Simulation summary

GGA-PBEsol run on Hf2RhZn (space group P4/mmm) finished: E_form = -0.52 eV/atom
PBEsol+D3(BJ) run on Ag3LiGe2O6 (space group P21, no. 4) (remark: doubtful: it includes the strain energy of another functional's geometry) finished: E_form = -1.08 eV/atom
PBEsol+D3(BJ) run on Ga4TeSeS2 (space group Cm) (remark: doubtful: it includes the strain energy of another functional's geometry) finished: E_form = -0.51 eV/atom
HSE run on AlGaHfTi (space group Pmmm, no. 47) finished: E_form = -0.44 eV/atom
mBEEF run on P2S2Se (space group Immm, no. 71) (remark: doubtful: it includes the strain energy of another functional's geometry) finished: E_form = 0.37 eV/atom
OFR2 run on Pt5AgP (space group P4/mmm) finished: E_form = -0.19 eV/atom
PET-OMat-S+D3(BJ) (machine-learned potential) run on InRbCs2I4 (space group P2/m, no. 10) finished: E_form = -1.49 eV/atom
PET-OMAD-S (machine-learned potential) run on GaIn2Ag (space group Cm, no. 8) finished: E_form = 0.04 eV/atom
PET-MAD-S 1.6 (machine-learned potential) run on Zr2Hf2CN3 (space group Pmmm, no. 47) finished: E_form = -1.77 eV/atom
PET-MAD-S 1.6 (machine-learned potential) run on ZnInF6 (space group R-3) finished: E_form = -2.32 eV/atom
r²SCAN run on RuLiO3 (space group P21/m, no. 11) finished: E_form = -1.35 eV/atom
OFR2 run on SnAu2MgBa (space group I-4m2, no. 119) finished: E_form = -0.64 eV/atom